DFT results

1. Bi4Sc2Sr3 (C2/m): r²SCAN+rVV10 formation energy -0.9 eV atom⁻¹
2. Au3Pd12Mg (P4/mmm): DFT (r2SCAN) formation energy -0.2 eV atom⁻¹
3. CuLa2SbS5 (Cmc21): DFT (r2SCAN) formation energy -1.5 eV atom⁻¹
4. Th2Np2N7 (Fd-3m): DFT (r2SCAN) formation energy -1.6 eV atom⁻¹